{"compound": "trigonal Ni2Al3", "space_group": "P-3m1", "system": "vacancy-mediated migration of Si, Al-site substitutional–vacancy pair, vacancy also on the Al site", "method": "PBEsol on r2SCAN geometries", "remark": "not checked against measurements", "vacancy–solute binding energy, positive for attraction [eV]": 0.15}
{"compound": "reaction H2* → 2 H* on Al/Sc-terminated Al3Sc(111) precovered with 16.4 Al per nm²", "system": "supercell area of 1.16 nm²", "method": "harmonic transition-state theory on r2SCAN+rVV10//rev-vdW-DF2", "remark": "the same calculation in rev-vdW-DF2 missed its lab check on clean surfaces' barriers; the surface itself rearranges", "log10 of the reverse rate constant in s⁻¹ at 300 °C, per site at unit coverages": 3.4}
{"compound": "reaction 13 Al(CH3)3(g) + 5/2 [NiCl2]2(g) → Ni5Al3(s) + 10 Al(CH3)2Cl(g) + 19 CH3(g)", "method": "RPBE//rev-vdW-DF2", "remark": "this method missed its lab check, putting depositions too far uphill", "ZPE-uncorrected reaction energy (electronic energies only) [eV]": 12.70, "ΔG_rxn (200 °C, each gas at 1 bar) [eV]": 3.18, "ΔG_rxn (300 °C, each gas at 1 bar) [eV]": 1.51, "ΔG_rxn (400 °C, each gas at 1 bar) [eV]": -0.13}
{"compound": "gaseous AlCl2(NEtMe)", "system": "name: dichloro(ethylmethylamido)aluminium", "method": "binary-encounter-Bethe (BEB) theory on G0W0 levels//ωB97X-D3(BJ)", "remark": "not checked against measurements", "total cross section for ionization by electron impact at 70 eV [Å²]": 20.5, "total cross section for ionization by electron impact at 100 eV [Å²]": 19.7, "total cross section for ionization by electron impact at 200 eV [Å²]": 15.3, "total cross section for ionization by electron impact at 500 eV [Å²]": 8.82, "total cross section for ionization by electron impact at 1000 eV [Å²]": 5.30}
{"compound": "bare Ge(100), with buckled dimers (p(2×2))", "system": "N atom (in C2H6N; bonded to 2 C, and to Ge of the surface) of the adsorbed product of the step Zr(NMe2)4 → Zr(NMe2)3* + NMe2*, coverage 0.78 per nm²", "method": "r2SCAN ΔSCF on r2SCAN+rVV10 geometries", "remark": "its lab check passed, but had no case like this; the product may have lower forms", "N 1s binding energy (referenced to the vacuum level of the adsorbate-free surface, calibrated to one measured line) [eV]": 402.61}
{"compound": "CuAu-I ordered InGaAs2", "system": "Be substituting for Ga, In and Ga in alternate (001) planes (the real alloy is mostly random), charge -1, atom: In with 4 As at 2.61 to 2.64 Å, 4.1 Å from the defect", "method": "r²SCAN", "ground-state Bader charge of In [e]": 0.70, "Δq_Bader(In) relative to the pristine bulk [e]": -0.01}
{"compound": "amorphous In-Ga-Zn oxide (In:Ga:Zn = 1:3:6)", "system": "O atom (bonded to 1 Ga and 2 Zn; 3.51 Å from the defect) at interstitial H (charge -1; as a hydroxyl; nearest metals Zn at 2.6 Å, Zn at 2.6 Å, Zn at 2.6 Å, Ga at 2.7 Å and Zn at 2.7 Å)", "method": "r²SCAN", "remark": "not checked against measurements; a learned potential made the glass; metals trap two of the electrons, and in HSE06 such forms are almost never as stable as charge +1; includes a lasting rearrangement of the glass; without the cell's charged background, about 0.2 eV higher per unit of positive charge; with the core hole its sign may differ", "ΔEB(O 1s, initial state) with respect to the pristine-film O average [eV]": -0.32, "initial-state ΔBE(O 1s) vs. the same atom without the defect [eV]": 0.07}
{"compound": "the reaction CHCHCHCHCHCCHCH* → CHCHCHCHCCHCH* + CH* on Al/Cu-terminated η2-CuAl(001) (axes b < c < a)", "method": "r2SCAN+rVV10//rev-vdW-DF2", "remark": "the same calculation in rev-vdW-DF2 missed its lab check", "activation energy from the adsorbed reactant [eV]": 1.34}
{"compound": "4-atom Mg nucleus on a Cu(100) substrate", "system": "lowest-energy geometry found, no chemical reaction with the support", "method": "r2SCAN+rVV10", "remark": "this method missed its lab check", "cluster binding energy per atom vs. separated adatoms on the surface (positive = bound) [eV]": 0.09, "energy per atom relative to the bulk metal [eV]": -0.32, "per-atom atomisation energy of the adsorbed cluster into gas-phase atoms, leaving the clean slab [eV]": 2.13, "E_2 + E_2 − EN (adsorbed clusters, N the total number of atoms) [eV]": 0.09}
{"compound": "a-In–Ga–Zn–O with cation ratio In:Ga:Zn = 4:2:3", "system": "In atom (with a share of the trapped electrons; neighbours O at 2.10, 2.22, 2.24, 2.37 and 2.45 Å; nearest metal In at 2.82 Å; 2.13 Å from the defect) at an O vacancy holding one H (charge -1; as H on metal; the missing O was bonded to 2 In and 2 Zn; nearest metals In at 1.7 Å, In at 2.1 Å, Zn at 2.3 Å, Zn at 2.3 Å and In at 3.2 Å)", "method": "LAK ΔSCF on r2SCAN geometries", "remark": "not checked against measurements; a learned potential made the glass; metals trap two of the electrons, and in HSE06 such forms are almost never as stable as charge +1; without the cell's charged background, about 0.2 eV higher per unit of positive charge", "In 3d chemical shift in binding energy, referenced to the average of all In sites in the defect-free film [eV]": -0.25}
{"compound": "bare Ru(0001)", "system": "C atom (bonded to 3 H and C; one of 4 alike) of intact adsorbed Hf(OEt)4, coverage 0.63 per nm²", "method": "r2SCAN on r2SCAN+rVV10 geometries", "ground-state Bader charge of C [e]": -0.02, "Bader charge of C with the core hole (hole charge included) [e]": -1.09, "Bader electrons gained by the adsorbate upon core-hole creation (overestimates the charge transfer)": 0.43, "range (max − min) of C 1s shifts over like atoms in the initial-state approximation [eV]": 0.63}
{"compound": "monoclinic zirconia", "system": "Sc substituting for Zr next to Cl substituting for O, charge -1, spin 1/2, on the O site with 3 Zr at a mean 2.09 Å, about C1 symmetry, nucleus: Zr with 7 O at 2.05 to 2.30 Å, 3.29 Å from the atom with the most spin", "method": "DD-PBE0 on HSE06 geometries", "remark": "hardly checked against measurements for such a metal; the orbital term is left out, and may be large; the isotropic part lacks core polarization", "axial hyperfine parameter b of ⁹¹Zr (defined by A∥ = a + 2b) [MHz]": -0.87}